First-principles data

According to rev-vdW-DF2, the surface-bound C atom on the Al-terminated NiAl(100) slab (lowest-energy site at a coverage of 1.5 C/nm²) has a vibrational frequency of C in the fixed host (lowest of three modes) of 399 cm⁻¹, a vibrational frequency of C in the fixed host (middle of three modes) of 562 cm⁻¹ and a vibrational frequency of C in the fixed host (highest of three modes) of 566 cm⁻¹.
According to r²SCAN, one carbon atom introduced into the amorphous Ta50C25N25 structure (in one cell, at the highest saddle of the easiest endless path, with nearby atoms C 1.48, Ta 2.05, Ta 2.08, Ta 2.15 Å away) (remark: a learned potential made the glass; no mode is imaginary here, as the unstable one also moves the host) has a vibrational frequency of C in the fixed host (lowest of three modes) of 156 cm⁻¹, a vibrational frequency of C in the fixed host (middle of three modes) of 705 cm⁻¹ and a vibrational frequency of C in the fixed host (highest of three modes) of 775 cm⁻¹.
According to rev-vdW-DF2, interstitially dissolved carbon just under the stepped (10-15) face of ruthenium (most stable subsurface site within 2.15 Å of the surface, 1.0 C per nm²) has a vibrational frequency of C in the fixed host (lowest of three modes) of 255 cm⁻¹, a vibrational frequency of C in the fixed host (middle of three modes) of 478 cm⁻¹ and a vibrational frequency of C in the fixed host (highest of three modes) of 804 cm⁻¹.